DFT results

RPBE//rev-vdW-DF2 run on reaction CH2C(O)O* + O* → CHC(O)O* + OH* on the Ru(10-15) surface (remark: not checked against measurements) finished: reaction energy relative to isolated adsorbed species, without coadsorbate interactions = 0.66 eV
rev-vdW-DF2//r2SCAN+rVV10 run on Mo(110) with 5.4×10¹⁴ Cl/cm² on its terrace, etch step *MoOCl3 + *Cl → MoOCl4(g) (the Mo is an adatom, and takes Cl from the terrace), 1.12 nm² surface cell (remark: not checked against measurements; its electronic state is in doubt) finished: ΔE_rxn (to adsorbed products) = 0.83 eV, energy change on desorption of the gaseous product = 4.79 eV